When Zr3MoSi2 [Cmmm] is calculated with r²SCAN+SOC (remark: doubtful: it includes the strain energy of another functional's geometry), the formation enthalpy is -0.52 eV/atom.
We ran rVV10 on HfTiNbGa [P4mm] (remark: doubtful: it includes the strain energy of another functional's geometry) and found that its formation enthalpy is -0.22 eV/atom.
We ran optB88-vdW on MnP-type nickel monosilicide (remark: doubtful: it includes the strain energy of another functional's geometry) and found that its formation enthalpy is -0.42 eV/atom. When NiSi (Pnma) is measured, the formation enthalpy is -89.6 kJ/mol (298 K).
When CsMgAuS2 [Cmme] is calculated with GGA-PBEsol, the formation enthalpy is -1.06 eV/atom.
We ran LAK on CdZn2SeTe2 [I-4m2] (remark: doubtful: it includes the strain energy of another functional's geometry) and found that its formation enthalpy is -0.65 eV/atom.
We ran r²SCAN on NbV3Ni8 [Immm] and found that its formation enthalpy is -0.19 eV/atom.
We ran r²SCAN+rVV10 on V3Fe5 [R32] (remark: doubtful) and found that its formation enthalpy is -0.05 eV/atom.
When Ni3Si (trinickel silicide) [I4/mmm] is calculated with GGA-PBEsol, the formation enthalpy is -0.48 eV/atom. Experimentally, Ni3Si (Pm-3m) has a formation enthalpy of -149 kJ/mol (298 K).
We ran r²SCAN+D3(BJ)-ATM on Mg5S3SeTe [R3m] and found that its formation enthalpy is -1.48 eV/atom.
We ran LDA+SOC on Fr2Se3 [Cmc2_1] (remark: doubtful: it includes the strain energy of another functional's geometry) and found that its formation enthalpy is -0.75 eV/atom.
When LaZnAs [P63/mmc] is calculated with optPBE-vdW, the formation enthalpy is -0.83 eV/atom.
We ran GGA-PBEsol on Be3Cd2Zn2Te7 [R3m] and found that its formation enthalpy is -0.31 eV/atom.
We ran r²SCAN on BaRhGeSi2 [I4mm] and found that its formation enthalpy is -0.57 eV/atom.
We ran rVV10 on Sc3HF2Br3I3 [Cm] and found that its formation enthalpy is -2.09 eV/atom.
When Ti3Se [R-3c] is calculated with MACE-MPA-0 (machine-learned potential), the formation enthalpy is -0.25 eV/atom.
We ran vdW-DF2 on ordered Mg0.2Cd0.8S [R3m] and found that its formation enthalpy is -0.95 eV/atom.